Computed values

- V_O + 2H defect close to the HfO₂/Ge(001) interface, interface 1 (upper Ge(001) against HfO₂) + 0.4 Å into a-HfO₂: HSE06 (remark: one site in one model; one charge is only metastable; the passivant doesn't stay bonded at the defect; includes a wider rearrangement of the stack; an unsure charge correction; this method missed its lab check) transition level above valence band of Ge (+4/+3) -0.24 eV, transition level above valence band of Ge (+4/+2) -0.27 eV
- phosphorus on the germanium site near the GeO₂/germanium(001) interface, 3.6 Å deep in Ge, measured from interface 1: TASK (remark: one site in one model; the same calculation in HSE06 missed its lab check) transition level above valence band of Ge (+1/-1) 0.42 eV